Calculated properties

Ba2ZrSnO6 (P4/mmm); DFT-PBE; unit-cell edge length a 4.213 angstrom; lattice parameter c 8.355 angstrom; crystal density 6.500 g/cm^3; mean nearest-neighbour distance 2.264 angstrom; average distance d_avg from Zr to the 6 nearest atoms 2.107 angstrom
Zn4Te3S (P-43m); DFT-PBEsol; unit-cell edge length a 5.894 angstrom
Cu2Mg (R-3m), (111) biaxial strain, ε_∥ = -1.5%; DFT-PBEsol; unit-cell edge length a 4.835 angstrom; lattice parameter c 12.17 angstrom
Si2CGe (R3m), carbon-site phosphorus, sublattice concentration 1/7; DFT-PBE; unit-cell edge length a 3.558 angstrom; lattice parameter c 17.75 angstrom; average distance from the impurity site to the 4 nearest atoms 2.402 angstrom; volume change per atom 5.205 %
SnPtZr (F-43m), tin-site lead, sublattice concentration 1/16; DFT-r2SCAN; unit-cell edge length a 6.383 angstrom; average distance from the impurity site to the 4 nearest atoms 2.814 angstrom; volume change per atom 0.250 %
CoRuSi2, (001)-oriented film, around 9 Å in thickness; DFT-PBEsol; unit-cell edge length a 4.560 angstrom; unit cell dimension b 4.561 angstrom; mean nearest-neighbour distance 2.325 angstrom; geometric thickness (center to center of the outermost atoms) 7.569 angstrom
Ru3IrO8 (Pmmm), N substituting for O (site 2 of 4), 6.25% N; DFT-PBE; unit-cell edge length a 3.135 angstrom; unit cell dimension b 6.411 angstrom; lattice parameter c 6.403 angstrom; average distance from the impurity site to the 3 nearest atoms 1.918 angstrom; volume change per atom 0.093 %
LaYAl6 (P-6m2); DFT-r2SCAN; unit-cell edge length a 6.529 angstrom; lattice parameter c 4.557 angstrom
AlTi3HfN3 (P-3m1), nitrogen-site oxygen (site 1 of 4), doped with 16.7% oxygen; DFT (LDA); unit-cell edge length a 2.979 angstrom; lattice parameter c 23.72 angstrom; average distance from the impurity site to the 6 nearest atoms 2.206 angstrom; volume change per atom -0.099 %
Sn2RbKO3 (R-3m); DFT-PBE; unit-cell edge length a 6.166 angstrom; lattice parameter c 15.12 angstrom
YN (P63/mmc), nitrogen-site carbon, sublattice concentration 1/24; DFT-r2SCAN; unit-cell edge length a 4.033 angstrom; lattice parameter c 4.897 angstrom; average distance from the impurity site to the 5 nearest atoms 2.432 angstrom; volume change per atom 0.549 %
TiInAs2 (P3m1); DFT-PBE; unit-cell edge length a 4.217 angstrom; lattice parameter c 7.026 angstrom; crystal density 4.797 g/cm^3; mean nearest-neighbour distance 2.549 angstrom; minimum distance between any two atoms 2.492 angstrom
Co6NbTa (P4/mmm), tantalum-site zirconium, sublattice concentration 1/4; DFT-PBE; unit-cell edge length a 3.641 angstrom; lattice parameter c 7.280 angstrom; average distance from the impurity site to the 12 nearest atoms 2.612 angstrom; volume change per atom 0.795 %
SnZrSe4 (C2/m); PBE+D3(BJ); unit-cell edge length a 13.59 angstrom; unit cell dimension b 3.769 angstrom; lattice parameter c 6.693 angstrom; crystal density 5.775 g/cm^3; mean nearest-neighbour distance 2.700 angstrom; cell angle beta (conventional cell) 118.1 °
Ga3InSe4, two-dimensional crystal; DFT-r2SCAN; unit-cell edge length a 3.829 angstrom; unit cell dimension b 6.651 angstrom; geometric thickness (center to center of the outermost atoms) 5.035 angstrom
Ga5AlAs3Sb3 (R3); DFT-PBEsol; unit-cell edge length a 7.203 angstrom; lattice parameter c 20.60 angstrom